Calculated properties

[GGA-PBE] hcp Rh (P63/mmc), (10-11) surface, 10.4 Å film: mean distance to the nearest neighbour = 2.663 Å, distance between the film's outermost nuclei = 8.518 Å, shortest distance between two atoms = 2.646 Å
[SevenNet-l3i5+D3(BJ) (machine-learned potential)] lanthanum yttrium oxide La3YO6 (Pm): bulk modulus = 115 GPa